Computed values

| Compound | Symmetry | System | Theory | Remark | Result |
|---|---|---|---|---|---|
| 3C-silicon carbide | F-43m | P(i) center, charge +5, no free-carrier scattering, 1e20 defects/cm³ | r2SCAN + T-matrix and Boltzmann transport | this method missed its lab check on dopants that give free carriers; the defect's scattering is probably a little low | mean defect scattering rate of 2 THz phonons 0.21 ns⁻¹; mean defect scattering rate of 3 THz phonons 1.2 ns⁻¹; mean defect scattering rate of 4 THz phonons 4.1 ns⁻¹; mean defect scattering rate of 6 THz phonons 29 ns⁻¹; mean defect scattering rate of 8 THz phonons 190 ns⁻¹; mean defect scattering rate of 12 THz phonons 220 ns⁻¹ |
| β-Ga2O3 | C2/m | Be on Ga's site, tetrahedral Ga site, charge -1, no free-carrier scattering, 1e20 defects/cm³ | r2SCAN + T-matrix and Boltzmann transport | this method missed its lab check on dopants that give free carriers; the defect's scattering is probably a little low; the change in the bonds probably reaches beyond the atoms calculated | mean defect scattering rate of 1.5 THz phonons 0.53 ns⁻¹; mean defect scattering rate of 2 THz phonons 2.2 ns⁻¹; mean defect scattering rate of 3 THz phonons 8.4 ns⁻¹; mean defect scattering rate of 4 THz phonons 39 ns⁻¹; mean defect scattering rate of 6 THz phonons 70 ns⁻¹ |